Compound; Space group; Method; Remark; Ratio of largest to smallest principal lattice thermal conductivity at 300 K from the phonon Boltzmann equation at the r²SCAN level; Minimum principal component of κph(300 K) from the BTE at the r²SCAN level [W/m-K]; Lattice thermal conductivity (κxx + κyy + κzz)/3 at 300 K (r2SCAN, BTE) [W/m-K]
Gd5Y3O12; I2_12_12_1; Boltzmann equation in r2SCAN; without scattering by spins; 1.04; 9.54; 9.76